First-principles data

Formula & Symmetry & System & Theory & Remark & Result \\
\hline
hydroxylated anatase TiO2(001), OH_t density = 4.7 nm⁻² (t = terminal) & - & reaction O-H* + Ti(NEtMe)4 → O-Ti(NEtMe)3* + HNEtMe (first ligand exchange), 1.28 nm² surface cell & HSE06-D3(BJ)//r2SCAN+rVV10 & r2SCAN+rVV10 missed its lab check on barriers; no saddle was found & overall barrier (largest rise from any state to a later one, desorption included) 0.00 eV \\
the aqueous cleavage of the Al-O bond of AlCl2(H2O)-OAl(OH)2(H2O) (a cluster model of Al2O3) by water & - & 3 further explicit waters, in pure water, hydrolysis & r2SCAN-D4/SMD//B3LYP-D4 & this method missed its lab check; the metal has fewer neighbors than in many solids, so may react far more easily than its film; the metal may hold too few waters; ωB97M-V's barriers on metals are below measured ones; forms with a further bridge, which can be much lower, were left out & Gibbs energy barrier at 25 °C (largest rise from the reactants or any minimum reached first) 46.9 kJ/mol; log10 of the Eyring rate per bond in s⁻¹ (25 °C, in pure water) 4.6 \\
Pca2_1 Hf0.5Zr0.5O2(111) ferroelectric capacitor with Rh(111) electrodes under short-circuit boundary conditions & - & 6 cation planes thick, ordered alloy, fcc Rh strained to fit the film, abrupt single-domain model, polarization counted from cubic fluorite, with 1/2 O removed and 1/2 N added for each outermost cation at its top interface, at the top electrode & r2SCAN+rVV10 & this method missed its lab check; includes any change in the interface's bonding & change in the electron barrier on polarization switching (pointing away from the electrode minus toward it) 0.15 eV; effective screening length 0.021 Å \\
ordered Mg0.5Zn0.5O & Pmc21, no. 26 & nickel in an interstitial position (Ni_{i}), ordered alloy & r2SCAN & a lower state may be missing & unpaired electrons (charge +2) 2; unpaired electrons (charge +1) 1; unpaired electrons (charge 0) 0.0; local moment on the Ni atom (charge +2, in its PAW sphere) 1.59 μB; local moment on the Ni atom (charge +1, in its PAW sphere) 0.89 μB \\